{"formula": "atomic I adsorbed on Si-terminated hexagonal MoSi2(10-11)", "xc": "rev-vdW-DF2", "remark": "this method missed its lab check on binding energies; the surface itself rearranges", "harmonic Gibbs free energy of adsorption at 10 Pa and 200 °C [eV]": -1.68, "harmonic Gibbs free energy of adsorption at 10 Pa and 300 °C [eV]": -1.47, "harmonic Gibbs free energy of adsorption at 10 Pa and 400 °C [eV]": -1.26}
{"formula": "bixbyite diindium trioxide", "case": "defect pair of nitrogen replacing oxygen and silicon replacing indium, charge 0, C1 symmetry, atom: the defect's N, with 1 Si, 3 In and 1 O as neighbours", "xc": "DFT (r2SCAN)", "remark": "the structure may be metastable in r2SCAN", "single-atom spring constant k_max along the stiffest direction with all other atoms clamped [eV/Å²]": 32.4, "middle eigenvalue of the on-site force-constant matrix with all other atoms held fixed [eV/Å²]": 12.7, "self-force constant along the softest principal axis with the rest of the lattice frozen [eV/Å²]": 12.5}
{"formula": "diamond-cubic germanium", "sg": "Fd-3m", "case": "defect pair of substitutional arsenic and substitutional phosphorus, lowest-energy structure taken separately for each charge", "xc": "DD-r2SCAN", "V_rel (q = 0) [Å^3]": 1.4, "dE_f/dε for biaxial strain in the (001) plane, tension positive, q = 0 [meV/%]": -8, "strain derivative of the defect formation energy for uniaxial stress along [110] (tensile strain positive), charge state 0, minimum over defect orientations [meV/%]": -38, "rate of change of the formation energy with uniaxial-stress tensile strain along [110], q = 0, highest value over orientations [meV/%]": 30}
{"formula": "gas-phase dissociative ionization e⁻ + Sn(NMe2) → Sn⁺ + NMe2 + 2 e⁻", "xc": "PBE0-D3(BJ)//ωB97X-D3(BJ)", "remark": "not checked against measurements", "thermochemical threshold at 0 K [eV]": 9.60}
{"formula": "gaseous Fe(NO)⁺", "case": "triplet, cation of: nitrosyliron", "xc": "ωB97X-D3(BJ)", "charge on the Fe atom from Hirshfeld population analysis (HPA) [e]": 0.89, "Hirshfeld charge on the nitrosyl ligand [e]": 0.12, "unpaired spin population on iron from Hirshfeld analysis": 3.03, "Hirshfeld spin population on the nitrosyl ligand": -1.03}
{"formula": "Mg-doped Σ3 (112)[1-10] symmetric tilt grain boundary of fcc Al", "case": "substitutional at Al site, 2.56 solute atoms/nm²", "xc": "PBEsol + Landauer transport", "remark": "the same calculation in r2SCAN missed its lab check on pure metals' clean boundaries; the solute changed the boundary's structure; may not be converged", "impurity-induced excess boundary resistance (resistance × area) [fΩ m²]": 0.016, "resistance-area product [fΩ m²]": 0.312, "average probability of electron reflection [%]": 31.8, "ballistic Landauer conductance per unit area [×10¹⁵ S/m²]": 1.020}
{"formula": "polar orthorhombic (Pca21) HfO2", "case": "polar-phase (011) in-plane lattice, ε∥ = 0%, this phase in its lowest-energy epitaxial orientation", "xc": "DFT (r2SCAN)", "remark": "not checked against measurements", "energy relative to the polar orthorhombic Pca2_1 film [meV per formula unit]": 0.0}
{"formula": "hydroxylated MgO(111), with 13.1 bridging OH per nm²", "case": "band of the O-H stretch of weakly hydrogen-bonded OH bonded to three Mg (one mode per cell) at the reacting site after the step O-H* + MoO2Cl2 → O-MoO2Cl* + HCl, in-plane cell area of 0.9 nm²", "xc": "rev-vdW-DF2", "remark": "the product may have lower forms", "avg. bond length (stretching bonds) [Å]": 0.971}
{"formula": "oxygen vacancy in amorphous Ga2O3", "case": "number of atoms: 180, sample index: 6", "xc": "HSE06 (relaxed in HSE06)", "remark": "a learned potential made the glass; not checked against measurements; corrected for the glass's own relaxation", "long-range diffusion barrier relative to the most stable site, q = +2 [eV]": 1.78}
{"formula": "gas-phase reaction B(GeH3)Cl2 → BCl2 + GeH3", "xc": "a collision-limit estimate on PBE0-D3(BJ)", "remark": "not checked against measurements", "maximum possible log10 k∞ at 200 °C, k∞ in s⁻¹": -18.5, "maximum possible log10 k∞ at 300 °C, k∞ in s⁻¹": -12.2, "maximum possible log10 k∞ at 400 °C, k∞ in s⁻¹": -7.8}
{"formula": "SiH2Cl adsorbate on a Ni/Si-terminated NiSi(010) slab (bulk axes b < a < c)", "xc": "rev-vdW-DF2", "remark": "this method missed its lab check; some starts fell apart, so it may be short-lived", "E_f [SiH4(g)/HCl(g)/H2(g) reference] [eV]": -1.79}
{"formula": "wurtzite Al0.67Sc0.33N doped with 12.5% Lu on the cation sites", "case": "no applied stress, one SQS realization with cell contents Al26Sc16Lu6N48", "xc": "DFT (LDA)", "remark": "the same calculation in r2SCAN+rVV10 missed its lab check", "electromechanical coupling coefficient k_t² [%]": 35.2}